DFT results

Crystal	Symmetry	Case	Theory	Average DOS within approximately ±0.4 eV of the Fermi level [states/eV per atom]	Near-EF spin polarization [%]	Total magnetic moment per cell [Bohr magnetons]	Largest local magnetic moment (spin contribution) [Bohr magnetons]
Ni14MnAs	P4/mmm	neutral V(Ni) defect (site 3 of 5), 32-atom cell	DFT-r2SCAN	0.965	-63.33	24.49	3.650